First-principles data

- InGaZnO4 in a low-density amorphous state at 4.75 g/cm³, O atom (bonded to 2 In and 1 Ga; 2.84 Å from the defect) at an O vacancy holding one H (charge -1; as H on metal; the missing O was bonded to 2 Ga and 1 Zn; nearest metals Zn at 1.7 Å, Ga at 1.7 Å, Ga at 2.9 Å, Ga at 3.5 Å and In at 3.8 Å): DFT-r2SCAN (remark: not checked against measurements; a learned potential made the glass; metals trap two of the electrons, and in HSE06 such forms are almost never as stable as charge +1; without the cell's charged background, about 0.2 eV higher per unit of positive charge; with the core hole its sign may differ) initial-state O 1s binding-energy shift (relative to its element's mean in the defect-free film) -0.34 eV, initial-state O 1s binding-energy shift (relative to the same atom without the defect) -0.20 eV